Calculated properties

Task: estimate the r2SCAN+rVV10 result for FrYSe4 [P4/nbm].
Answer: average net Bader charge per Fr atom 0.80 e, average net Bader charge per Y atom 1.93 e and average net Bader charge per Se atom -0.68 e

Q: What does r2SCAN meta-GGA give for Sr2CuRuO6 [Cm]?
A: The electron mass 11° off the c-axis is 2.8 m0, the electron effective mass along the b axis is 3.2 m0 and the effective mass of conduction electrons along a direction inclined 11° to the reciprocal lattice vector a* is 7.6 m0.

Q: What does r2SCAN meta-GGA give for triclinic Ti4Nb2Mo [#2]?
A: The elastic constant C24 is -0.7 GPa, the elastic constant C25 is -0.9 GPa, the elastic constant C26 is 13.5 GPa, the elastic constant C34 is -5.0 GPa, the elastic constant C35 is -0.3 GPa and the elastic constant C36 is -2.4 GPa.

Task: estimate the r2SCAN meta-GGA result for monoclinic CrTi2Te4 [#12].
Answer: elastic constant C44 38.0 GPa, elastic constant C55 32.8 GPa, elastic constant C66 28.0 GPa, elastic constant C15 -5.4 GPa, elastic constant C25 3.5 GPa and elastic constant C35 3.2 GPa

Q: What does r2SCAN meta-GGA give for monoclinic Nd2HgO4 [#12]?
A: The Nd 5d electron count per atom (filled states) is 1.2, the occupied Nd 5d band centre relative to the VBM is -2.02 eV, the Hg 5d electron count per atom (filled states) is 9.7, the occupied Hg 5d band centre relative to the VBM is -6.07 eV, the O 2p electron count per atom (filled states) is 4.9 and the occupied O 2p band centre relative to the VBM is -1.48 eV.

Task: estimate the r2SCAN meta-GGA result for tetragonal gadolinium orthothiophosphate [#142].
Answer: ΔE_hull 0.0 meV/atom, crystal binding energy relative to isolated atoms 4.42 eV/atom and crystallographic density Dx 3.75 g/cm³

Task: estimate the r2SCAN+rVV10 result for triclinic Hg2HfCl5 [#2].
Answer: average net Bader charge per Hg atom 0.36 e, average net Bader charge per Hf atom 2.49 e and average net Bader charge per Cl atom -0.64 e

Task: estimate the r2SCAN meta-GGA result for hexagonal BaZnGe [#187].
Answer: E_form -0.6 eV/atom

Task: estimate the r2SCAN meta-GGA result for Mn2Pd3Pt4 [C2/m].
Answer: elastic constant C11 285 GPa, elastic constant C12 165 GPa, elastic constant C13 132 GPa, elastic constant C22 257 GPa, elastic constant C23 173 GPa and elastic constant C33 292 GPa

Q: What does r2SCAN+rVV10 give for tetragonal Cs3PaTe8 [#121]?
A: The ΔE_hull is 24 meV/atom, the crystal binding energy relative to isolated atoms is 3.31 eV/atom, the crystallographic density Dx is 5.19 g/cm³ and the formation enthalpy with spin-orbit coupling is -0.880 eV/atom.

Task: estimate the r2SCAN+rVV10 result for Np-237 Mossbauer data on monoclinic Tl3Pb2NpS6 [#12].
Answer: δIS (Np, rel. to NpAl2) -19 mm/s

Q: What does r2SCAN meta-GGA give for monoclinic BaAgGa11 [#12]?
A: The ε2^inter(3 eV) is 11 and the ε2^inter(5 eV) is 2.7.

Task: estimate the r2SCAN+rVV10 result for orthorhombic Y3ScO4Br4 [#38].
Answer: minimum scandium–oxygen bond distance d_min 2.05 Å, minimum yttrium–oxygen bond distance d_min 2.20 Å and minimum yttrium–bromine bond distance d_min 3.10 Å

Task: estimate the r2SCAN meta-GGA result for Mg5Rh4Zn [P4/mmm].
Answer: mean Bader atomic volume of magnesium 5.3 Å^3, mean Bader atomic volume of rhodium 25.3 Å^3 and mean Bader atomic volume of zinc 23.7 Å^3

Q: What does r2SCAN meta-GGA give for hexagonal Ba2Pd3In6 [#189]?
A: The minimum palladium–indium bond distance d_min is 2.73 Å and the minimum barium–indium bond distance d_min is 3.49 Å.

Task: estimate the r2SCAN meta-GGA result for cubic ordered Ba0.5Sr0.5Ag [#225].
Answer: mean Bader atomic volume of barium 29.3 Å^3, mean Bader atomic volume of strontium 22.6 Å^3 and mean Bader atomic volume of silver 37.9 Å^3

Task: estimate the r2SCAN meta-GGA result for orthorhombic SrInGa [#44].
Answer: In 5s electron count per atom (filled states) 1.2, barycentre of the filled part of the In 5s band referenced to the Fermi energy -5.99 eV, In 5p electron count per atom (filled states) 2.5, barycentre of the filled part of the In 5p band referenced to the Fermi energy -2.59 eV, Ga 4s electron count per atom (filled states) 1.2 and barycentre of the filled part of the Ga 4s band referenced to the Fermi energy -6.53 eV

Q: What does r2SCAN+rVV10 give for trigonal zirconium(IV) molybdate [#164]?
A: The mean Bader atomic volume of zirconium is 10.2 Å^3, the mean Bader atomic volume of molybdenum is 10.9 Å^3 and the mean Bader atomic volume of oxygen is 17.0 Å^3.

Q: What does r2SCAN+rVV10 give for CuIn2AsSe2 [I-4m2]?
A: The Fermi-level density of states is 0.004 per eV per atom.

Task: estimate the r2SCAN+rVV10 result for rhombohedral ZnIn4P4S [#160].
Answer: in-plane electron effective mass m*ab 0.11 m0 and electron mass parallel to the c-axis 0.11 m0

Task: estimate the r2SCAN meta-GGA result for hexagonal Zr4GeC2Sb [#187].
Answer: intensity reflection coefficient at 450 nm 47 %, intensity reflection coefficient at 550 nm 48 %, intensity reflection coefficient at 633 nm 51 % and intensity reflection coefficient at 650 nm 52 %

Q: What does r2SCAN meta-GGA give for tetragonal Sc4Ru3Cu [#123]?
A: The E_form is -0.6 eV/atom.

Task: estimate the HSE06 hybrid DFT result for tetragonal ordered InTe0.5Se0.5 [#141].
Answer: computed energy band gap 0.0 eV

Task: estimate the r2SCAN meta-GGA result for triclinic K2MgWO2(PO4)2 [#1].
Answer: ΔE_hull 0.0 meV/atom, crystal binding energy relative to isolated atoms 5.48 eV/atom, crystallographic density Dx 3.73 g/cm³ and formation enthalpy with spin-orbit coupling -2.569 eV/atom

Task: estimate the r2SCAN meta-GGA result for tetragonal Cu7Ag2 [#139].
Answer: average volume per atom 13 A^3/atom

Task: estimate the r2SCAN+rVV10 result for Cs2NpO2S2 [C2/m].
Answer: electron effective mass along the b axis 1.5 m0 and electron mass parallel to the c-axis 39 m0

Q: What does r2SCAN meta-GGA give for cubic La12Ni6Ga [#204]?
A: The Re εr at 633 nm wavelength is -7.0 and the imaginary permittivity ε″ at 633 nm is 17.

Task: estimate the r2SCAN meta-GGA result for CrB-type LuGa.
Answer: lutetium site moment 0.07 Bohr magnetons

Q: What does r2SCAN meta-GGA give for monoclinic dipotassium ditungstate [#14]?
A: The CBM effective mass is 1.90 m0.

Task: estimate the r2SCAN meta-GGA result for monoclinic Fe2Co3Ir2 [#12].
Answer: mean Bader atomic volume of iron 10.1 Å^3, mean Bader atomic volume of cobalt 11.0 Å^3 and mean Bader atomic volume of iridium 16.5 Å^3

Task: estimate the r2SCAN meta-GGA result for SrLaCu4 [Pmmm].
Answer: shear modulus 17.5 GPa, modulus of elasticity 48.0 GPa, ν 0.37, crystallographic density Dx 6.25 g/cm³, K 58.9 GPa and Ranganathan–Ostoja-Starzewski anisotropy index 0.14

Task: estimate the r2SCAN meta-GGA result for orthorhombic Ca2ZnP [#38].
Answer: ρλ product along the least favorable axis 294 ×10⁻¹⁶ Ω m²